{"compound": "clean bixbyite In2O3(111)", "system": "top In atom (originally bonded to 5 O) carrying 2 dmae (the surface has 2 H on its O atoms; dmae = 2-dimethylaminoethoxide), A = 1.78 nm² per surface cell", "method": "r2SCAN+rVV10", "remark": "a state may be metastable", "In Bader charge [e]": 1.90, "total Bader charge of the ligands [e]": -1.22, "outward atomic displacement of In [Å]": 0.05, "shortest bond distance from the In atom to the surface [Å]": 2.07, "N_b(In–surface), remaining": 3}